Computed values

When the exchange of a solute Ti atom with a neighboring W vacancy in W (Im-3m, #229) (d = 2.74 Å, Δ(x, y, z) = (0.5, 0.5, 0.5) in fractional coordinates) is calculated with PBEsol + a wind-force scattering model (remark: the same calculation in r2SCAN missed its lab check; the calculated sign isn't robust; its sign is often wrong in transition metals), the K (= Z*_w·ρ, j ∥ jump direction, negative along the electron flow) is 44 micro-ohm cm.

When the exchange of a solute Zn atom with a neighboring Rh vacancy in Rh (Fm-3m, #225) (d = 2.69 Å, Δ(x, y, z) = (0, 0.5, 0.5) in fractional coordinates) is calculated with RPBE + a wind-force scattering model (remark: the same calculation in r2SCAN missed its lab check; its sign is often wrong in transition metals), the K (= Z*_w·ρ, j ∥ jump direction, negative along the electron flow) is 31 micro-ohm cm.

We ran LAK + a wind-force scattering model on the migration of a lattice Al atom into a neighboring V_Al site in intermetallic HfAl (Cmcm, #63) (d = 4.27 Å, Δ(x, y, z) = (0, 0, 1) in fractional coordinates) (remark: the same calculation in r2SCAN missed its lab check; another atom leaves its site on the way; its sign is often wrong in transition metals) and found that its K (= Z*_w·ρ, j ∥ jump direction, negative along the electron flow) is -86 micro-ohm cm.

When the jump of one solute Cr atom into a neighboring Al vacancy in Al (Fm-3m) (2.83 Å jump with fractional vector 0, 0.5, 0.5) is calculated with RPBE + a wind-force scattering model (remark: the same calculation in r2SCAN missed its lab check; the functionals differ widely), the K (= Z*_w·ρ, j ∥ jump direction, negative along the electron flow) is -372 micro-ohm cm.

When the migration of a lattice Ti atom into a neighboring V_Ti site in TiSi2 (titanium silicide) (Fddd, #70) (3.19 Å hop along (0.25, 0.25, -0.25) in crystal coordinates, cell axes labeled in order of increasing length) is calculated with r2SCAN + a wind-force scattering model (remark: this method missed its lab check; its sign is often wrong in transition metals), the K (= Z*_w·ρ, j ∥ jump direction, negative along the electron flow) is -396 micro-ohm cm, the electron-wind coefficient K = Z*_wind ρ for current along b (negative for a push along the electron flow) is -441 micro-ohm cm and the electron-wind coefficient K = Z*_wind ρ for current along c (negative for a push along the electron flow) is -446 micro-ohm cm.

We ran LAK + a wind-force scattering model on the exchange of a solute Ga atom with a neighboring Ru vacancy in Ru (P6_3/mmc, #194) (d = 2.7 Å, Δ(x, y, z) = (1, 1, 0) in fractional coordinates) (remark: the same calculation in r2SCAN missed its lab check; its sign is often wrong in transition metals) and found that its K (= Z*_w·ρ, j ∥ jump direction, negative along the electron flow) is 64 micro-ohm cm.

When the exchange of a solute Zr atom with a neighboring Ta vacancy in Ta (Im-3m, #229) (d = 2.86 Å, Δ(x, y, z) = (0.5, 0.5, 0.5) in fractional coordinates) is calculated with LAK + a wind-force scattering model (remark: the same calculation in r2SCAN missed its lab check; its sign is often wrong in transition metals), the K (= Z*_w·ρ, j ∥ jump direction, negative along the electron flow) is 60 micro-ohm cm.

When the migration of a lattice Al atom into a neighboring V_Al site in intermetallic Al3Nb (I4/mmm, #139) (initial site Al 2b, final site Al 4d, hop distance 2.88 Å, jump vector [-0.5, 0, -0.25] in crystal coordinates, Strukturbericht D0_22) is calculated with PBEsol + a wind-force scattering model (remark: the same calculation in r2SCAN missed its lab check; the scattering model may not suit this case; may be far off, as the crystal has few carriers; the calculated sign isn't robust; its sign is often wrong in transition metals), the K (= Z*_w·ρ, j ∥ jump direction, negative along the electron flow) is -23 micro-ohm cm.

When the jump of one solute Si atom into a neighboring Cu vacancy in Cu (Fm-3m) (2.53 Å jump with fractional vector 0, 0.5, 0.5) is calculated with LAK + a wind-force scattering model (remark: the same calculation in r2SCAN missed its lab check), the K (= Z*_w·ρ, j ∥ jump direction, negative along the electron flow) is -376 micro-ohm cm.

When the exchange of a solute Ti atom with a neighboring Mo vacancy in Mo (Im-3m, #229) (d = 2.73 Å, Δ(x, y, z) = (0.5, 0.5, 0.5) in fractional coordinates) is calculated with RPBE + a wind-force scattering model (remark: the same calculation in r2SCAN missed its lab check; its sign is often wrong in transition metals), the K (= Z*_w·ρ, j ∥ jump direction, negative along the electron flow) is 66 micro-ohm cm.

When the exchange of a solute Ga atom with a neighboring Nb vacancy in Nb (Im-3m, #229) (d = 2.86 Å, Δ(x, y, z) = (0.5, 0.5, 0.5) in fractional coordinates) is calculated with PBEsol + a wind-force scattering model (remark: the same calculation in r2SCAN missed its lab check; its sign is often wrong in transition metals), the K (= Z*_w·ρ, j ∥ jump direction, negative along the electron flow) is 60 micro-ohm cm.

We ran r2SCAN + a wind-force scattering model on the migration of a lattice Al atom into a neighboring V_Al site in intermetallic CuAl2 (I4/mcm, #140) (d = 2.7 Å, Δ(x, y, z) = (-0.32, -0.32, 0) in fractional coordinates) (remark: this method missed its lab check) and found that its K (= Z*_w·ρ, j ∥ jump direction, negative along the electron flow) is -54 micro-ohm cm.

When the jump of one solute Fe atom into a neighboring Ag vacancy in Ag (Fm-3m) (2.9 Å jump with fractional vector 0, 0.5, 0.5) is calculated with PBEsol + a wind-force scattering model (remark: the same calculation in r2SCAN missed its lab check; the functionals differ widely), the K (= Z*_w·ρ, j ∥ jump direction, negative along the electron flow) is -402 micro-ohm cm.

When the exchange of a solute Ga atom with a neighboring Ir vacancy in Ir (Fm-3m, #225) (d = 2.72 Å, Δ(x, y, z) = (0, 0.5, 0.5) in fractional coordinates) is calculated with r2SCAN + a wind-force scattering model (remark: this method missed its lab check; its sign is often wrong in transition metals), the K (= Z*_w·ρ, j ∥ jump direction, negative along the electron flow) is 42 micro-ohm cm.

We ran RPBE + a wind-force scattering model on the migration of a lattice Si atom into a neighboring V_Si site in CoSi (cobalt silicide) (P2_13, #198) (d = 2.71 Å, Δ(x, y, z) = (-0.19, 0.31, 0.5) in fractional coordinates) (remark: the same calculation in r2SCAN missed its lab check; the scattering model may not suit this case; may be far off, as the crystal has few carriers; not relaxed in its magnetic state; its sign is often wrong in transition metals) and found that its K (= Z*_w·ρ, j ∥ jump direction, negative along the electron flow) is 48 micro-ohm cm.

When the exchange of a solute Zn atom with a neighboring Au vacancy in Au (Fm-3m, #225) (d = 2.92 Å, Δ(x, y, z) = (0, 0.5, 0.5) in fractional coordinates) is calculated with PBEsol + a wind-force scattering model (remark: the same calculation in r2SCAN missed its lab check), the K (= Z*_w·ρ, j ∥ jump direction, negative along the electron flow) is -65 micro-ohm cm.

We ran r2SCAN + a wind-force scattering model on the jump of one host Al atom into a neighboring Al vacancy in Al2Ca (Fd-3m) (2.82 Å jump with fractional vector 0, 0.25, 0.25) (remark: this method missed its lab check) and found that its K (= Z*_w·ρ, j ∥ jump direction, negative along the electron flow) is -323 micro-ohm cm.

When the migration of a lattice Si atom into a neighboring V_Si site in NbSi2 (niobium silicide) (P6_222, #180) (d = 2.84 Å, Δ(x, y, z) = (0.32, -0.37, 0) in fractional coordinates) is calculated with LAK + a wind-force scattering model (remark: the same calculation in r2SCAN missed its lab check; the calculated sign isn't robust; its sign is often wrong in transition metals), the K (= Z*_w·ρ, j ∥ jump direction, negative along the electron flow) is -27 micro-ohm cm.

We ran r2SCAN + a wind-force scattering model on the jump of one host Hf atom into a neighboring Hf vacancy in HfSi2 (Cmcm) (3.66 Å jump with fractional vector -1, 0, 0) (remark: this method missed its lab check; another atom leaves its site on the way; its sign is often wrong in transition metals) and found that its K (= Z*_w·ρ, j ∥ jump direction, negative along the electron flow) is -195 micro-ohm cm.